First-principles data

bare a-Al2O3, etch step COF2(g) → COF (on 1 Al and 1 O) + F (on 1 Al), with the surface's O-Al parted (COF2 breaking its C-F bond), 1.11 nm² surface cell / HSE06-D3(BJ)//r2SCAN+rVV10 (remark: not checked against measurements; one patch of a glass that a learned potential made; the adsorbed state is a chemically bound adduct; the path starts from an adduct) / E_ads = E(surface + reactant) − E(surface) − E(reactant) -1.67 eV
the reaction 3 Al(CH3)3(g) + ZrI4(g) → ZrAl3(s) + 5/2 C2H6(g) + 4 CH3I(g) / optB88-vdW//rev-vdW-DF2 (remark: this method missed its lab check, putting depositions too far uphill) / reaction energy from total electronic energies 2.20 eV / reaction free energy at 200 °C with each gas at 1 bar 1.90 eV / reaction free energy at 300 °C with each gas at 1 bar 1.80 eV / reaction free energy at 400 °C with each gas at 1 bar 1.70 eV
Si30C10O55H30 model of organosilicate glass (SiCOH) with a methyl-to-silicon ratio of 1:3, reaction Si-CH3 + CH3OH → Si-OCH3 + CH4 of one molecule with one Si-CH3 bond, at one 1.83 Å bond picked as typical, with the attacked Si bonded to O at 1.61, O at 1.63, O at 1.65 and C at 1.83 Å, and the leaving C to 3 H and 1 Si at angles of 110°, 111° and 112° to the bond, at the transition state / r2SCAN+rVV10 (remark: the glass is a bond-switching model) / attacked-Si Bader charge 3.20 e / AIM charge on the departing carbon atom -0.62 e / QTAIM charge of the molecule's O atom -1.29 e / QTAIM charge of the transferred H atom 0.41 e
β-Ga2O3 [C2/m], Mg–vacancy defect pair (MgGa–VGa), 4-fold O-coordinated Ga site (mean distance 1.84 Å) and 6-fold O-coordinated Ga site (mean distance 2.00 Å), total magnetic moment 2 μB for q = -2 and 1 μB for q = -3, metastable configuration for q = -2 / HSE06 + one-dimensional multiphonon theory (remark: the pair isn't bound at some charges; an unsure charge correction; the carrier changes its orbital on the way; its two charges lie on unlike sites; from an extrapolated curve; other routes probably dominate; depends on where the coupling is taken; such values missed their lab check badly, and real capture can be far faster) / direct non-radiative multiphonon capture cross-section for electrons at 300 K, defect initially in charge state -2 1.7e-23 cm² / direct non-radiative multiphonon capture cross-section for electrons at 450 K, defect initially in charge state -2 9e-23 cm² / electron trapping coefficient at 300 K via direct multiphonon emission, trap charge state -2 prior to capture 3.7e-16 cm³/s / local Arrhenius activation energy of the electron-capture cross-section σn at about 300 K, trap charge -2 before capture 0.11 eV
amorphous In-Ga oxide (In:Ga = 1:5), Ga atom (bonded to 4 O; 2.89 Å from the defect) at interstitial H (charge -1; as a hydroxyl; nearest metals Ga at 2.5 Å, Ga at 2.5 Å, Ga at 2.6 Å, Ga at 2.6 Å and Ga at 2.9 Å) / DFT (r2SCAN) (remark: such values missed their lab check; a learned potential made the glass; metals trap two of the electrons, and in HSE06 such forms are almost never as stable as charge +1; includes a lasting rearrangement of the glass) / quadrupole interaction constant C_Q of the ⁷¹Ga nucleus -28.1 MHz / EFG asymmetry parameter η 0.51
AlH(CH3)Cl* → Al(CH3)Cl* + H* step on a θ-CuAl2(101) slab with mixed Al/Cu termination / r2SCAN+rVV10//rev-vdW-DF2 (remark: the same calculation in rev-vdW-DF2 missed its lab check) / activation energy from the adsorbed reactant 0.10 eV / apparent activation barrier, referenced to the gas-phase reactant -1.54 eV
parallel bilayer of GaSe-type AlSe on PtSe2 in AbC BccB stacking, stacking written from the bottom layer up, anion sites capitalized, lattice mismatch fully accommodated by strain / HSE06 on r2SCAN+rVV10 geometries (remark: not checked against measurements) / theoretical band gap 1.8 eV
monoclinic O2Zr, Si–Si defect pair (SiZr–SiZr), charge 0, C1 symmetry, atom: the defect's Si with the longer distance to its nearest O, with 6 O as neighbours / DFT (r2SCAN) / highest local vibrational mode (LVM) frequency with only this atom allowed to move 489 cm⁻¹ / Einstein-oscillator wavenumber ν̃_E for one atom vibrating along its second-stiffest axis in an otherwise rigid lattice 463 cm⁻¹ / single-atom vibrational frequency in the softest direction with all other atoms frozen 398 cm⁻¹